DFT results

Compound, Symmetry, System, Theory, Λ_median of heat-carrying phonons [nm], Median group velocity vg of the heat carriers [km s⁻¹], Median phonon scattering time for heat-carrying modes [ps]
monoclinic Cu2CdSnSe3S, #8, for T = 300 K, r2SCAN, 220, 2.1, 87
SrCaF4, I41/amd, at 600 K, r2SCAN, 8.4, 2.9, 2.5
orthorhombic ZrGeTe4, #36, for T = 600 K, r2SCAN+rVV10, 24, 1.6, 14
monoclinic ordered Sn0.25Ge0.75S, #6, for T = 600 K, r2SCAN+rVV10, 9.6, 1.9, 4.4
orthorhombic Sm2SiO4Te, #57, for T = 300 K, r2SCAN, 15, 2.0, 7.4
orthorhombic Ti3Sn7O20, #65, for T = 300 K, r2SCAN, 58, 3.6, 12
scheelite-type hafnium silicate, #88, for T = 600 K, r2SCAN, 32, 3.6, 7.9
orthorhombic BaCuScSe3, #63, for T = 300 K, r2SCAN, 19, 2.0, 9.7
Sr2CrN3, P-1, at 600 K, r2SCAN, 16, 3.0, 4.4
orthorhombic SnP2N4, #35, for T = 600 K, r2SCAN, 110, 3.6, 27
orthorhombic In2Te2S, #44, for T = 300 K, r2SCAN+rVV10, 31, 1.4, 20
monoclinic silicon disulfide, #14, for T = 300 K, r2SCAN+rVV10, 22, 2.2, 8.7
SnSi2As4, P-42m, at 600 K, r2SCAN, 37, 2.2, 16
18H-silicon carbide, -, for T = 300 K, r2SCAN, 790, 6.7, 110
monoclinic ScSe2, #12, for T = 300 K, r2SCAN, 29, 2.5, 10
YScO2S, P4mm, at 600 K, r2SCAN, 23, 3.4, 6.2